DFT results

[r2SCAN ΔSCF on r2SCAN+rVV10 geometries] bare Mo(110), surface Mo atom (bonded to 10 Mo, and to Al of the adsorbate; level with the adsorbate-free surface's top heavy atom; one of 2 alike) beside reacted AlCl3 (split into AlCl (on Mo) and 2 × Cl (on Mo)), coverage 0.89 per nm² (remark: its lab check passed, but had no case like this; other products may be lower): core-level Mo 3d5/2 binding energy (from the Fermi level, calibrated to one measured line) = 227.53 eV, core-level Mo 3d5/2 binding-energy shift (relative to the substrate's own line) = -0.36 eV, initial-state part of the Mo 3d5/2 shift (relative to the substrate's own line) = -0.32 eV, final-state (screening) part of the Mo 3d5/2 shift (relative to the substrate's own line) = -0.04 eV